| Compound | Space group | System | Theory | Remark | Energy of substitution [eV] |
|---|---|---|---|---|---|
| Mg5Zn3O8 | P2/m | Ca substituting for Mg (site 2 of 3), 1 in 10 | DFT (PBEsol) | - | 0.11 |
| TiCu2Al | Fm-3m | Sb substituting for Cu, 1 in 16 | HSE06 hybrid DFT | doubtful: it includes the strain energy of another functional's geometry | 1.88 |
| Heusler NbCo<sub>2</sub>Al | Fm-3m | point defect Sc<sub>Nb</sub>, 1-in-8 replacement | DFT (PBEsol) | - | -0.60 |
| In<sub>7</sub>N<sub>3</sub>P<sub>3</sub>As | Cm | point defect Zn<sub>In</sub> (site 3 of 7), 1-in-14 replacement | DFT (PBEsol) | doubtful: it relaxed to a cell whose proportions differ from the given one's by over 8% | 0.14 |
| CsSrCO<sub>3</sub>F | Amm2 | point defect K<sub>Sr</sub>, 1-in-4 replacement | DFT (PBEsol) | doubtful: it relaxed to a cell whose proportions differ from the given one's by over 8% | 4.49 |
| Ni<sub>3</sub>Zn<sub>3</sub>Ga intermetallic | R-3m | point defect Si<sub>Ga</sub>, 1-in-4 replacement | SCAN+rVV10 | doubtful: it includes the strain energy of another functional's geometry | -0.09 |
| titanium vanadium molybdenum carbide (Ti<sub>2</sub>VMoC<sub>4</sub>) | R3m | point defect Hf<sub>Ti</sub> (site 1 of 2), 1-in-8 replacement | r²SCAN+SOC | doubtful: it includes the strain energy of another functional's geometry | 0.14 |
| PtAg<sub>5</sub> intermetallic | P-6m2 | point defect Au<sub>Ag</sub> (site 2 of 3), 1-in-20 replacement | DFT (PBEsol) | - | -0.16 |
| InGaAl2P4 | P-4m2, No. 115 | lead on the aluminum site (site 3 of 3), 1-in-8 replacement | BLYP | doubtful: it includes the strain energy of another functional's geometry | 2.81 |
| Al | I4/mmm | Cd substituting for Al, 1 in 36 | DFT-LDA | doubtful: it includes the strain energy of another functional's geometry | 0.46 |
| Mg2Ir5ZnB2 | P4/mbm, No. 127 | point defect Pd_Ir (14-fold site), 1-in-20 replacement | DFT (PBEsol) | doubtful | -0.38 |
| L21 Co<sub>2</sub>MnGa | - | point defect In<sub>Mn</sub>, 1-in-8 replacement | r2SCAN meta-GGA | - | 1.62 |
| molybdenum mononitride | P3m1 | point defect Cd<sub>Mo</sub>, 1-in-18 replacement | DFT (PBEsol) | - | 2.36 |
| Cd2ZnTe3 | P1 | Se substituting for Te (site 6 of 6), 1 in 12 | WC | doubtful: it includes the strain energy of another functional's geometry | -0.48 |
| Ca<sub>3</sub>SiO | Imma | point defect H<sub>O</sub>, 1-in-6 replacement | DFT-LDA | doubtful: it includes the strain energy of another functional's geometry | 6.58 |
| 1T-titanium ditelluride | P-3m1 | point defect Ga<sub>Ti</sub>, 1-in-9 replacement | r²SCAN+D3(BJ) | - | 2.48 |
| Ag5Cu4 | C2/m | Mg substituting for Ag (site 2 of 3), 1 in 20 | BEEF-vdW | doubtful: it includes the strain energy of another functional's geometry | -0.58 |
| Ni13Au3 | Amm2 | Li substituting for Au (next to 2 Au and 10 Ni), 1 in 6 | DFT (PBEsol) | - | -0.69 |
| BaSrCu intermetallic | P1 | point defect Zn<sub>Cu</sub> (site 2 of 2), 1-in-12 replacement | DFT-LDA | doubtful: it includes the strain energy of another functional's geometry | -0.06 |
| lanthanum nickel silicide (La<sub>2</sub>Ni<sub>9</sub>Si) | Cmmm | point defect Gd<sub>La</sub>, 1-in-6 replacement | r2SCAN meta-GGA | doubtful | -0.31 |
| strontium orthostannate | P4<sub>2</sub>/ncm | point defect Lu<sub>Sr</sub>, 1-in-8 replacement | HSE06 hybrid DFT | doubtful: it includes the strain energy of another functional's geometry | 0.46 |
| infinite-layer LaNiO<sub>2</sub> | - | point defect Ag<sub>Ni</sub>, 1-in-8 replacement | r2SCAN meta-GGA | - | 1.53 |
| chalcopyrite zinc silicon arsenide | - | point defect Ni<sub>Zn</sub>, 1-in-8 replacement | vdW-DF | doubtful: it includes the strain energy of another functional's geometry | 1.39 |
| HfTiIr<sub>4</sub>Zn<sub>2</sub> intermetallic | P4/mmm | point defect Zr<sub>Ti</sub>, 1-in-4 replacement | vdW-DF2 | doubtful: it includes the strain energy of another functional's geometry | 0.01 |